Simulation summary

IrB (P4/nmm)
functional: DFT (r2SCAN)
density of states within about 0.2 eV of the Fermi level: 0.297 states/eV per atom
mean Fermi velocity: 5.659 10⁵ m/s

Ni3CuAl2 (P4/mmm)
functional: v2-sregTM
density of states within about 0.2 eV of the Fermi level: 0.509 states/eV per atom

Zr$_{2}$NbIn (P4/mmm), (110) slab, film 5.0 angstroms in thickness
functional: r2SCAN+D3(BJ)
density of states within about 0.2 eV of the Fermi level: 1.179 states/eV per atom

Nb$_{6}$Mo$_{5}$Mn (Immm), (001) slab, film 6.7 angstroms in thickness
functional: DFT (r2SCAN)
density of states within about 0.2 eV of the Fermi level: 1.156 states/eV per atom

TiTa (Cmmm), (100) slab, film 6.9 angstroms in thickness
functional: hybrid DFT (HSE06)
remark: doubtful: the cells may differ in a second way, such as a distortion that only some of them made, so their differences needn't come from the stated change
density of states within about 0.2 eV of the Fermi level: 1.338 states/eV per atom

Pd$_{3}$Zn$_{2}$Al$_{2}$ (R$\bar{3}$m)
functional: r2SCAN-L
density of states within about 0.2 eV of the Fermi level: 0.260 states/eV per atom

Sc$_{3}$S$_{2}$ (R$\bar{3}$c), (0001) slab, film 11.7 angstroms in thickness
functional: DFT (r2SCAN)
density of states within about 0.2 eV of the Fermi level: 0.916 states/eV per atom

La$_{2}$RhSn$_{4}$ (Amm2), (010) slab, film 11.5 angstroms in thickness
functional: optB88-vdW
remark: doubtful: the cell's symmetry or starting geometry may have kept it from a lower structure
density of states within about 0.2 eV of the Fermi level: 0.741 states/eV per atom